When non-crystalline germanium-silicon-tellurium (18 at.% Ge, 18 at.% Si and 64 at.% Te) is calculated with r²SCAN+rVV10 (remark: a learned potential made the glass), the density is 4.826 g/cm³, the Young's modulus is 20.0 GPa, the mean coordination is 2.73, the mean bond length is 2.593 Å and the formation energy is 0.0317 eV/atom. When amorphous iron-cobalt-nickel-boron (58 at.% Fe, 14 at.% Co, 8 at.% Ni and 20 at.% B) is calculated with r²SCAN (remark: a learned potential made the glass), the density is 7.608 g/cm³, the mean coordination is 12.2, the mean bond length is 2.458 Å and the formation energy is 0.00705 eV/atom. We ran r²SCAN+rVV10 on non-crystalline AsSe2S2 (remark: a learned potential made the glass) and found that its density is 3.473 g/cm³, its Young's modulus is 12.3 GPa, its mean coordination is 2.20, its mean bond length is 2.289 Å and its formation energy is 0.0325 eV/atom. When non-crystalline germanium-arsenic-selenium (45 at.% Ge, 6 at.% As and 49 at.% Se) is calculated with r²SCAN+rVV10 (remark: a learned potential made the glass), the density is 4.658 g/cm³, the Young's modulus is 27.7 GPa, the mean coordination is 2.96, the mean bond length is 2.456 Å and the formation energy is -0.118 eV/atom. We ran r²SCAN on amorphous iron-cobalt-boron (77 at.% Fe, 10 at.% Co and 13 at.% B) (remark: a learned potential made the glass) and found that its density is 7.554 g/cm³, its mean coordination is 12.4, its mean bond length is 2.511 Å and its formation energy is 0.0597 eV/atom. We ran r²SCAN+rVV10 on non-crystalline arsenic-tellurium (38 at.% As and 62 at.% Te) (remark: a learned potential made the glass) and found that its density is 5.448 g/cm³, its Young's modulus is 19.9 GPa, its mean coordination is 2.50, its mean bond length is 2.685 Å and its formation energy is 0.121 eV/atom. When non-crystalline germanium-phosphorus-sulfur (50 at.% Ge, 15 at.% P and 35 at.% S) is calculated with r²SCAN+rVV10 (remark: a learned potential made the glass), the density is 3.770 g/cm³, the Young's modulus is 44.3 GPa, the mean coordination is 3.16, the mean bond length is 2.373 Å and the formation energy is -0.0535 eV/atom. We ran r²SCAN+rVV10 on non-crystalline Ti30.8Bi3O66.2 (remark: a learned potential made the glass) and found that its density is 4.477 g/cm³, its Young's modulus is 116 GPa, its mean coordination of the cations is 5.72, its mean bond length is 1.984 Å and its formation energy is -3.15 eV/atom.